## amorphous form of InGaZnO4, O atom (bonded to 3 In and 1 Ga; to 2 In and 1 Ga without the defect; 3.85 Å from the defect) at interstitial H (charge +1; as a hydroxyl; nearest metals In at 2.4 Å, In at 2.7 Å, Zn at 2.8 Å, Ga at 2.8 Å and In at 2.9 Å)
r2SCAN results
remark: not checked against measurements; a learned potential made the glass; without the cell's charged background, about 0.2 eV higher per unit of positive charge; with the core hole its sign may differ
initial-state contribution to the O 1s binding energy shift from the average over O atoms in the defect-free film: -0.03 eV
initial-state O 1s core-level binding energy shift relative to the same atom in the defect-free structure: 0.14 eV

## alpha-quartz silica (P3221), C in an interstitial position (C(i)), charge 0, atom: O with 1 C at 1.24 Å, part of the defect
PBEsol ΔSCF on r2SCAN geometries results
remark: such values missed their lab check
O 1s binding energy shift with respect to the pristine bulk: -0.43 eV